crystal & symmetry & case & theory & remark & result \\
\hline
LiF & Fm-3m & cleavage along the (210) plane, separated between two adjacent mixed Li–F layers, originally 0.89 Å apart & HSE06 on r2SCAN geometries & not checked against measurements & relaxed work of separation (both faces together, in the 1×1 cell) 1.14 J/m² \\
Mo & Im-3m & decohesion at a (100) layer of tantalum atoms substituting for molybdenum, Ta coverage 2.52 atoms nm⁻² or 1 per 4 primitive 1×1 cells, no net cell charge, cleavage through a 1.58 Å interlayer gap & PBEsol on rescaled r2SCAN geometries & not checked against measurements; may be of another magnetic state & relaxed work of separation (both faces together) 7.16 J/m² \\
TaAl3 & I4/mmm & cleavage on the (101) plane, D022 structure, cut between atomic planes 0.87 Å apart, with Al outermost on both sides & r2SCAN+rVV10 on r2SCAN geometries & not checked against measurements; r2SCAN probably overstates the clean faces' magnetism & relaxed work of separation (both faces together, in the 1×1 cell) 4.99 J/m²; rigid work of separation (both faces together, unrelaxed) 5.07 J/m²; peak traction (in rigid separation, estimated at r2SCAN's peak opening) 29.1 GPa \\
TaN & Fm-3m & cleavage along the (111) plane, cut between planes 1.27 Å apart, Ta-terminated on one side and N-terminated on the other, reconstructed in a 3.11 × 5.38 Å cell & RPBE on rescaled r2SCAN geometries & not checked against measurements; in r2SCAN the structure is unstable, or nearly so, even before it's strained; may depend on the slab's thickness; the slab may have begun to change phase, so it may depend on the thickness; the clean faces are a reconstruction, which may need heat to form; the slab has begun to turn into another phase & relaxed work of separation (both faces together, for the lowest structure found in r2SCAN) 0.255 J/m² \\
SrO & Fm-3m & cleavage along the (211) plane, stepped fracture surface, lateral cell size 7.30 Å by 8.94 Å & PBEsol on rescaled r2SCAN geometries & not checked against measurements; may depend on the slab's thickness & relaxed work of separation (both faces together, for the lowest structure found in r2SCAN) 2.44 J/m² \\
PbSe & Fm-3m & cleavage along the (100) plane, separated between two adjacent mixed Pb–Se layers, originally 3.09 Å apart & DFT-r2SCAN & not checked against measurements & relaxed work of separation (both faces together, in the 1×1 cell) 0.493 J/m²; rigid work of separation (both faces together, unrelaxed) 0.603 J/m²; peak traction (in rigid separation) 4.43 GPa; opening at the peak traction 0.45 Å; rigid work of separation per broken bond 0.36 eV \\
Cu & Fm-3m & decohesion at a (111) layer of ruthenium atoms substituting for copper, Ru coverage 6.03 atoms nm⁻² or 1 per 3 primitive 1×1 cells, no net cell charge, cleavage through a 2.06 Å interlayer gap & DFT-r2SCAN & not checked against measurements & relaxed work of separation (both faces together) 3.28 J/m² \\
GaN & P6₃mc & (10-10) cleavage through a layer of interstitial H, hexagonal wurtzite, hydrogen sheet concentration 12.09 atoms per nm² or 2 for every primitive 2D cell, uncharged cell, split between atomic planes spaced 1.84 Å, each surface exposing both Ga and N & PBEsol on rescaled r2SCAN geometries & not checked against measurements; the guests shear the closed cell, which makes the changes in the works too low; the guests' form in the crystal is probably only metastable & relaxed work of separation (both faces together) -0.087 J/m² \\
ScN & Fm-3m & cleavage along the (211) plane, separated between two adjacent mixed Sc–N layers, originally 0.92 Å apart & PBEsol on rescaled r2SCAN geometries & not checked against measurements; may depend on the slab's thickness & relaxed work of separation (both faces together, in the 1×1 cell) 7.05 J/m² \\
Cu₃Au & Pm-3m & cleavage along the (100) plane, L1₂ structure, cleaved between planes 1.87 Å apart, pure Cu termination on one face and mixed Cu–Au on the other & PBEsol on rescaled r2SCAN geometries & not checked against measurements & relaxed work of separation (both faces together, in the 1×1 cell) 3.29 J/m²; rigid work of separation (both faces together, unrelaxed) 3.33 J/m²; peak traction (in rigid separation, estimated at r2SCAN's peak opening) 23.1 GPa \\
TiB₂ & P6/mmm & cleavage along the (0001) plane, AlB₂ prototype, cleavage through the 1.61 Å interlayer gap, complementary Ti and B terminations & PBEsol on rescaled r2SCAN geometries & not checked against measurements & relaxed work of separation (both faces together, in the 1×1 cell) 9.04 J/m²; rigid work of separation (both faces together, unrelaxed) 9.22 J/m²; peak traction (in rigid separation, estimated at r2SCAN's peak opening) 54.9 GPa \\
ZnS & P6₃mc & cleavage along the (0001) plane, wurtzite, cleavage between layers spaced by 2.34 Å, complementary Zn- and S-terminated faces & HSE06 on r2SCAN geometries & not checked against measurements; may depend on the slab's thickness & relaxed work of separation (both faces together, in the 1×1 cell) 3.23 J/m² \\
Pb & Fm-3m & cleavage along the (110) plane, bulk interplanar distance at the cut d = 1.77 Å & PBEsol on rescaled r2SCAN geometries & not checked against measurements & relaxed work of separation (both faces together, in the 1×1 cell) 0.877 J/m²; rigid work of separation (both faces together, unrelaxed) 1.044 J/m²; peak traction (in rigid separation, estimated at r2SCAN's peak opening) 5.26 GPa \\
HfO₂ & Pca2₁ & cleavage along the (010) plane, polar orthorhombic structure, axes b < c < a, cut between atomic planes 0.71 Å apart, with O outermost on both sides & PBEsol on rescaled r2SCAN geometries & not checked against measurements & relaxed work of separation (both faces together, in the 1×1 cell) 3.84 J/m²; rigid work of separation (both faces together, unrelaxed) 5.48 J/m²; peak traction (in rigid separation, estimated at r2SCAN's peak opening) 44.8 GPa \\
Pd₂Al₃ & P-3m1 & cleavage along the (10-10) plane, D513 structure, cut between atomic planes 1.22 Å apart, with Al outermost on one side and Pd and Al on the other, reconstructed in a cell of 5.16 × 8.43 Å & RPBE on rescaled r2SCAN geometries & not checked against measurements & relaxed work of separation (both faces together, for the lowest structure found in r2SCAN) 2.39 J/m² \\
Ir & Fm-3m & decohesion at a (111) layer of titanium atoms substituting for iridium, Ti coverage 3.91 atoms nm⁻² or 1 per 4 primitive 1×1 cells, no net cell charge, cleavage through a 2.22 Å interlayer gap & RPBE on rescaled r2SCAN geometries & not checked against measurements & relaxed work of separation (both faces together) 4.42 J/m² \\